AuPt4La2P3 (P-4m2) / r2SCAN meta-GGA / states at Fermi level with spin-orbit coupling: 0.49 per eV per atom
In2Cu5Ba (Immm) / r2SCAN meta-GGA / absorption of a small sphere in water (400 to 700 nm): 25 μm²/μm³ / absorption of a small sphere in water (700 to 1350 nm): 3.5 μm²/μm³
ZnNi5Te (P4/mmm) / r2SCAN meta-GGA / field gradient Vzz (Zn): -0.95 ×10²¹ V/m² / field gradient's asymmetry (Zn): 0.00 / quadrupole coupling size (Zn): 2.80 MHz / highest NQR line (Zn): 0.841 MHz / field gradient Vzz (Te): 2.22 ×10²¹ V/m² / field gradient's asymmetry (Te): 0.00
Al8Ag3Ca3 (Immm) / r2SCAN meta-GGA / states at the Fermi level: 0.26 per eV per atom